Calculated properties

r2SCAN-D4//ωB97X-D3(BJ) gives the gas-phase dissociative electron attachment e⁻ + TiF4(NCMe) → TiF3(NCMe)⁻ (rearranged) + F (NCMe: acetonitrile) (remark: not checked against measurements) a thermochemical onset at 0 K of 3.52 eV.
r2SCAN ΔSCF on r2SCAN+rVV10 geometries predicts that an N atom (in C6H18N3Ta; bonded to 2 C and Ta; one of 3 alike) of the adsorbed product of the step O-H* + O-Ta(NMe2)4* → (O)2Ta(NMe2)3* + HNMe2 (earlier: Ta(NMe2)5 binds at O-H and loses NMe2 as HNMe2) on a-SiO$_{2}$ (4.1 OH/nm²) (surface coverage 0.69 nm⁻²) (remark: its lab check passed, but had no case like this; one small patch, and a learned potential made the glass; the surface is metastable, as it has a lower form; the product may have lower forms) has a N 1s BE (vs. E$_{vac}$ of the adsorbate-free surface, one-point calibration to experiment) of 403.73 eV.
rev-vdW-DF2 gives Ir(CH2CHCHCH2)Cp adsorbed on Ir(111) precovered with 1.9 (Cp) per nm² (slab cell with a surface area of 1.61 nm²) (remark: this method missed its lab check on clean surfaces; the layer has a lower arrangement that the search missed) a formation energy (against Ir(CH2CHCHCH2)Cp(g)) of -0.90 eV.
LAK on r2SCAN geometries gives a Ga atom (with a share of the trapped electrons; neighbours O at 1.85, 2.00 and 2.00 Å; nearest metal In at 2.67 Å; 3.93 Å from the defect) at interstitial H (charge -1; as a hydroxyl; nearest metals Zn at 2.5 Å, Zn at 2.6 Å, Zn at 2.6 Å, Zn at 2.6 Å and In at 2.7 Å) in amorphous 1:1:2 indium-gallium-zinc oxide (remark: such values missed their lab check; a learned potential made the glass; it may ionize in a larger cell; metals trap two of the electrons, and in HSE06 such forms are almost never as stable as charge +1; includes a lasting rearrangement of the glass) a nuclear quadrupole coupling constant C_Q of ⁷¹Ga of -31.9 MHz and an EFG tensor asymmetry of 0.79.
PBE0-D3(BJ)//ωB97X-D3(BJ) predicts that the gas-phase dissociative ionization e⁻ + Pt(NH2)(acac) → Pt(acac) + NH2⁺ + 2 e⁻ (acac: acetylacetonato) (remark: not checked against measurements) has a thermochemical onset at 0 K of 14.70 eV.
r2SCAN meta-GGA gives Be on Ga's site next to N on As's site in zinc-blende GaAs (F-43m) (charge -1, atom: Be with 1 N at 1.77 Å and 3 As at 2.43 to 2.44 Å, part of the defect) a ground-state q$_{Bader}$(Be) of 1.60 e.
PBEsol ΔSCF on r2SCAN+rVV10 geometries predicts that a surface Zn atom (bonded to 3 O, and to Cl of the adsorbate; 0.1 Å above the adsorbate-free surface's top heavy atom; one of 3 alike) beside reacted MoO2Cl2 (split into ClMoO2 (on O and Zn) and Cl (on Zn)) on clean wz-ZnO(10$\bar{1}$0) surface (surface coverage 0.75 nm⁻²) (remark: its lab check passed, but had no case like this; its calibration, in a metal, may not carry over; other products may be lower) has a Zn 2p3/2 BE (vs. E$_{vac}$ of the adsorbate-free surface, one-point calibration to experiment) of 1026.59 eV.
HSE06 hybrid DFT gives the Al-Cd pair (Al$_{\mathrm{Ga}}$–Cd$_{\mathrm{Ga}}$) in alpha-gallium(III) nitride (charge 0, spin 1/2, about Cs symmetry, nucleus: Ga with 4 N at 1.93 to 1.95 Å, 1.94 Å from the atom with the most spin, mean of 2 alike) a C$_{Q}$(⁶⁹Ga) of 11.8 MHz, an asymmetry parameter of the electric-field-gradient (EFG) tensor of 0.28, a N↑ − N↓ in the atom's Voronoi cell of -0.006 electrons, a s-orbital spin population in the atom's PAW sphere of -0.005 electrons, a p-orbital spin population in the atom's PAW sphere of -0.009 electrons and a d-projected spin magnetization within the atom's PAW sphere of 0.008 electrons.
rev-vdW-DF2 predicts that the reaction SiBr3Cl* → SiBr2Cl* + Br* on Sc/Si-terminated ScSi(010) (axes c < a < b) (remark: it probably has a faster way to split; the saddle is mainly another motion than the bond's breaking) has a Si-Br bond length in the transition state (breaking bond) of 2.68 Å, a magnitude of the TS imaginary frequency with the slab atoms held fixed of 12 cm-1, a q$_{Bader}$(ads) at the TS of -1.60 e and a ZPE(TS) − ZPE(reactant state) of 0.00 eV.
r2SCAN ΔSCF gives a Zn atom (neighbours O at 1.85, 1.86 and 1.89 Å; nearest metal Ga at 2.99 Å; 2.54 Å from the defect) at an O vacancy (charge +2; the missing O was bonded to 2 In, 1 Ga and 1 Zn; nearest metals In at 2.3 Å, In at 2.5 Å, Ga at 2.5 Å, Zn at 2.5 Å and In at 3.3 Å) in amorphous 1:2:1 indium-gallium-zinc oxide (remark: not checked against measurements; a learned potential made the glass; without the cell's charged background, about 0.2 eV higher per unit of positive charge) a ΔE$_{B}$(Zn 2p) with respect to the pristine-film Zn average of 0.83 eV.
transition-state theory on rev-vdW-DF2//r2SCAN+rVV10 predicts that the etch step H2O2(g) → H2O (near the surface, with no covalent bond to it) + O (on the site's neighbour Si and a further Si), with the surface's Si-Si parted (the first reaction of H2O2 near the Si-Si back bond of (*Si)2(*SiH)SiH; biaxially strained by +2%) on (100) silicon with a 2×1 dimer reconstruction and every dimer atom singly H-terminated (A$_{cell}$ = 1.23 nm²) (remark: r2SCAN+rVV10 missed its lab check on barriers; another bond may react more easily) has a log₁₀[r(1 Torr, 25 °C)/s⁻¹] for reaction from the gas phase (r per free site) of -1.5, a log₁₀[r(1 Torr, 250 °C)/s⁻¹] for reaction from the gas phase (r per free site) of 0.1, a log₁₀[r(1 Torr, 600 °C)/s⁻¹] for reaction from the gas phase (r per free site) of 1.2, a log₁₀ of the surface reaction rate constant k (s⁻¹) from the adsorbed state at 25 °C of 3.7, a log₁₀ of the surface reaction rate constant k (s⁻¹) from the adsorbed state at 250 °C of 7.1 and a log₁₀ of the surface reaction rate constant k (s⁻¹) from the adsorbed state at 600 °C of 8.9.
DFT (PBEsol) predicts that the Σ3 (11-1)/(-1-15)[1-10] asymmetric tilt grain boundary in fcc Cu (pulled along its normal at 0 K with the lateral lattice held, 39-site bicrystal 2.5 Å across at its narrowest with boundaries 14 Å apart) (remark: not checked against measurements; the boundary gave way in part first, so it may depend much on the loading steps) has a change in the ideal tensile strength from the weaker perfect grain's (that being pulled the same way in its smallest cell) of -24.2 %.
r2SCAN meta-GGA predicts that the Mg-Ti pair (Mg$_{\mathrm{Si}}$–Ti$_{\mathrm{Si}}$) in β-silicon nitride (net spin moment: 1 μB for charge +1, 0 μB for charge 0) (remark: the spin is unsure; one charge would lose its carrier to a band; depends on the cell's size) has a total mass-weighted distortion ΔQ (+1/0) of 0.38 amu^½ Å and a maximum displacement of any atom between the q = +1 and q = 0 geometries of 0.03 Å.
r2SCAN+rVV10 predicts that a C atom (in C4H9O; bonded to 3 H and C; one of 3 alike) of reacted tBuOH (split into C4H9O (on Zr) and H (on O)) on clean m-ZrO$_{2}$($\bar{1}$11) (surface coverage 0.75 nm⁻²) (remark: other products may be lower) has a length of the C–H bond of 1.09 Å, a d(C–C) of 1.52 Å and a height z (z = 0 at the top heavy atom of the adsorbate-free surface) of 3.0 Å.
HSE06 hybrid DFT predicts that the C-Sc pair (C$_{\mathrm{N}}$–Sc$_{\mathrm{Al}}$) in wurtzite aluminum nitride (P6$_{3}$mc) (charge 0, spin 1/2, about C3v symmetry, nucleus: Al with 3 N at 1.88 to 1.90 Å and 1 C at 1.95 Å, 1.95 Å from the atom with the most spin, mean of 3 alike) (remark: the isotropic part lacks core polarization) has an isotropic hyperfine parameter a for ²⁷Al of -26.2 MHz and a b(²⁷Al) = (A$_{∥}$ − A$_{iso}$)/2 of 1.75 MHz.
transition-state theory on rev-vdW-DF2 predicts that a single Sb adatom on θ-TaN(0001), with a full layer of NH in the places of the next N (remark: the same calculation in r2SCAN+rVV10 missed its lab check on barriers; an idealized termination) has a per-path rate constant for hopping in the lowest-barrier direction at 25 °C of 1.3e+06 s⁻¹, a per-path rate constant for hopping in the lowest-barrier direction at 100 °C of 2.3e+07 s⁻¹, a per-path rate constant for hopping in the lowest-barrier direction at 250 °C of 5.9e+08 s⁻¹ and a per-path rate constant for hopping in the lowest-barrier direction at 400 °C of 3.6e+09 s⁻¹.